At the r2SCAN meta-GGA level, vanadium nickel silicide (VNiSi) in Pnma shows a density of states N(E) averaged over approximately E<sub>F</sub> ± 0.4 eV of 0.723 states/eV per atom, a G<sub>H</sub> of 100.3 GPa, an E<sub>VRH</sub> of 260.2 GPa, a Poisson's ratio (Voigt–Reuss–Hill average) of 0.297, a polycrystalline longitudinal sound velocity of 7.383 km/s and a polycrystalline shear wave velocity of 3.966 km/s.
At the r2SCAN meta-GGA level, VMoSiC3 in P3m1 shows a density of states N(E) averaged over approximately E<sub>F</sub> ± 0.4 eV of 0.524 states/eV per atom, a spin polarization ratio near the Fermi energy of 18.27 % and a largest local magnetic moment (spin contribution) of 0.644 μ_B.
According to HSE06 hybrid DFT, CuGeOS in P4/nmm has a calculated E<sub>g</sub> of 0.00 eV.
According to rev-vdW-DF2, WSeBr<sub>2</sub>I<sub>2</sub> in P1 has an E<sub>form</sub> of -0.52 eV per atom.
At the CAM-B3LYP level, CuNb13O33 in C2/m (+1.5% biaxial strain in the (100) plane) (remark: doubtful: the k-mesh, or the interpolation on it, may be too coarse) shows a calculated minimum direct band gap of 6.152 eV.
According to r2SCAN meta-GGA, lithium lutetium nickel silicide (LiLuNiSi) in F-43m has a calculated E<sub>g</sub> of 0.74 eV.
At the DFT (PBEsol) level, Rb4HfSe4 in I-42m (+2.25% biaxial strain in the (001) plane) shows a strain energy per atom of 2.946 meV/atom and an average in-plane stress (tensile positive) of 0.536 GPa.
At the non-SCC DFTB+LJ (tight binding) level, C<sub>4</sub>H<sub>12</sub>Si in Pnma (at 8 GPa) (remark: doubtful) shows a hole effective mass m<sub>h</sub>* harmonically averaged over directions of 5.869 m₀.
According to MACE-MPA-0 (machine-learned potential), B<sub>13</sub>O<sub>2</sub> in R-3m (remark: doubtful: it relaxed to a cell whose proportions differ from the given one's by over 8%) has an average volume per atom of 7.3 Å3/atom.
At the DD-r²SCANH level, silver scandium aluminum selenide (AgSc<sub>4</sub>AlSe<sub>8</sub>) in P-42m shows a calculated minimum direct band gap of 2.936 eV.
At the DFT-LDA level, Ba2SrMoO6 in Fm-3m shows a min. optical phonon freq. at Γ (imag. as negative) of -151.8 cm^-1.
According to vdW-DF2, VSb<sub>3</sub>S<sub>8</sub> in R-3m has a magnetic moment of 0.05 μ_B/atom.